| Compound | Symmetry | Functional | Result |
|---|---|---|---|
| W2MoTe2S4 | P3m1 | HSE | calculated minimum vertical gap between the valence and conduction bands 0.65 eV; calculated E<sub>g</sub>^SOC 0.14 eV; calculated lowest direct bandgap including spin-orbit interaction 0.47 eV |
| Ac<sub>2</sub>CuSnO<sub>6</sub> | C2/m | r²SCAN | magnitude of the spin contribution to the copper magnetic moment in the presence of SOC 0.67 Bohr magnetons |
| α-lithium amidoborane (LiBNH<sub>5</sub>) | - | r²SCAN+rVV10 | electron m* (∥ c) 0.55 m₀; electron effective mass along a 0.61 m₀; electron mass parallel to the b-axis 0.66 m₀ |
| NaCl<sub>3</sub> | Pnma | r²SCAN | average partial charge on sodium by Bader partitioning 0.91 e; average partial charge on chlorine by Bader partitioning -0.30 e |
| VPd<sub>7</sub> | I4/mmm | r²SCAN | ρ × λ (worst axis) 18.9 ×10⁻¹⁶ Ω m² |
| FeRuRhGa | F-43m | r²SCAN | Fe 3d orbital occupancy per atom 6.4; occupied Fe 3d band center relative to the Fermi level -3.48 eV; Ru 4d orbital occupancy per atom 7.5; occupied Ru 4d band center relative to the Fermi level -2.19 eV; Rh 4d orbital occupancy per atom 8.4; occupied Rh 4d band center relative to the Fermi level -2.76 eV |
| Sc4IrPd2Zn | R-3m | r²SCAN | unscreened Drude plasma energy 4.57 eV; smallest principal Drude plasma energy ħω_p 4.50 eV; lowest-energy plasmon 12.57 eV; localised surface plasmon Q factor (−ε<sub>1</sub>/ε<sub>2</sub>) for 633 nm light 0.20; solar-weighted absorptance of an optically thick sample 41 %; T<sub>vis</sub> of a 10 nm film 43 % |
| Cs3NbBr7 | Cm | r²SCAN+rVV10 | heat of formation -1.59 eV/atom |
| NbFe<sub>4</sub>Ag | F-43m | r²SCAN | imaginary dielectric function ε<sub>2</sub> (interband only) at 0.5 eV 49; imaginary dielectric function ε<sub>2</sub> (interband only) at 0.75 eV 68; imaginary dielectric function ε<sub>2</sub> (interband only) at 1 eV 61; imaginary dielectric function ε<sub>2</sub> (interband only) at 1.25 eV 40; imaginary dielectric function ε<sub>2</sub> (interband only) at 1.5 eV 31; imaginary dielectric function ε<sub>2</sub> (interband only) at 2 eV 26 |
| MoPt<sub>6</sub>Ga | P4/mmm | r²SCAN | R(450 nm) 63 %; R(550 nm) 62 %; R(633 nm) 61 %; R(650 nm) 60 % |
| Ta<sub>2</sub>Cr<sub>3</sub>Al | R-3m | r²SCAN | ε<sub>1</sub> at 633 nm 2.1; imaginary part of the dielectric constant at a wavelength of 633 nm 31 |
| EuNi<sub>5</sub> | P6/mmm | r²SCAN | B<sub>0</sub> 142 GPa |
| tetragonal Li3US4 (lithium uranium sulfide) | I4/mmm, tetragonal | r²SCAN | magnitude of the spin contribution to the uranium magnetic moment in the presence of SOC 1.07 Bohr magnetons |
| La2ScAg2 | P4/mbm | r²SCAN | unsigned quadrupole coupling constant (QCC) of Sc 0.844 MHz; frequency of the uppermost Sc NQR line 0.181 MHz; V<sub>zz</sub> at the Ag nucleus 13.3 ×10²¹ V/m²; EFG asymmetry parameter η at the Ag site 0.72 |
| Ba<sub>2</sub>Ag<sub>3</sub>Zn<sub>2</sub> | Cmcm | r²SCAN | imaginary dielectric function ε<sub>2</sub> (interband only) at 0.5 eV 71; imaginary dielectric function ε<sub>2</sub> (interband only) at 0.75 eV 49; imaginary dielectric function ε<sub>2</sub> (interband only) at 1 eV 38; imaginary dielectric function ε<sub>2</sub> (interband only) at 1.25 eV 27; imaginary dielectric function ε<sub>2</sub> (interband only) at 1.5 eV 22; imaginary dielectric function ε<sub>2</sub> (interband only) at 2 eV 12 |
| Na<sub>2</sub>MgHfTe<sub>4</sub> | P2/m | r²SCAN+rVV10 | heat of formation -1.06 eV/atom |
| CoPt(NH<sub>3</sub>)<sub>4</sub>(C<sub>2</sub>O<sub>4</sub>)<sub>2</sub>·4H<sub>2</sub>O | I222 | r²SCAN+U+rVV10 | volume dependence of the magnetic moment, ∂ln m/∂ln V -0.02; bulk modulus −V(∂P/∂V) 33.0 GPa |
| sulvanite-type Cu<sub>3</sub>VSe<sub>4</sub> | - | r²SCAN | electron band mass 2.00 m₀ |
| EuMn<sub>2</sub>As<sub>2</sub> | P-3m1 | r²SCAN | ρ × λ (worst axis) 252 ×10⁻¹⁶ Ω m²; degree of transport spin polarisation 94 % |
| Sr<sub>2</sub>CaCu<sub>2</sub> | P4/mbm | r²SCAN | imaginary dielectric function ε<sub>2</sub> (interband only) at 0.5 eV 71; imaginary dielectric function ε<sub>2</sub> (interband only) at 0.75 eV 51; imaginary dielectric function ε<sub>2</sub> (interband only) at 1 eV 42; imaginary dielectric function ε<sub>2</sub> (interband only) at 1.25 eV 27; imaginary dielectric function ε<sub>2</sub> (interband only) at 1.5 eV 16; imaginary dielectric function ε<sub>2</sub> (interband only) at 2 eV 7.4 |
| Ba<sub>2</sub>Mg<sub>2</sub>Zn<sub>3</sub> | C2/m | r²SCAN | unscreened Drude plasma energy 3.46 eV; smallest principal Drude plasma energy ħω_p 3.02 eV; lowest-energy plasmon 9.47 eV; localised surface plasmon Q factor (−ε<sub>1</sub>/ε<sub>2</sub>) for 633 nm light 0.47; solar-weighted absorptance of an optically thick sample 34 %; T<sub>vis</sub> of a 10 nm film 25 % |
| Y<sub>2</sub>CoRuGa | Imm2 | r²SCAN | plasma frequency ω<sub>p</sub> 3.70 eV; √⟨v_F²⟩ 4.03 ×10⁵ m/s; electrical resistivity times electron MFP 16.1 ×10⁻¹⁶ Ω m²; lowest plasma frequency ω<sub>p</sub> 2.56 eV; ω<sub>p</sub>,max 4.84 eV; ρλ product along the best axis 10.5 ×10⁻¹⁶ Ω m² |
| Na<sub>2</sub>EuF<sub>6</sub> | Amm2 | r²SCAN | nearest-neighbour bond length d(Eu–F) 2.22 angstrom; nearest-neighbour bond length d(Na–F) 2.25 angstrom |
| Ti<sub>6</sub>Fe<sub>5</sub>Ru | Immm | r²SCAN | V<sub>zz</sub> at the Ru nucleus 0.60 ×10²¹ V/m²; EFG asymmetry parameter η at the Ru site 0.60; unsigned quadrupole coupling constant (QCC) of Ru 6.64 MHz; frequency of the uppermost Ru NQR line 1.88 MHz |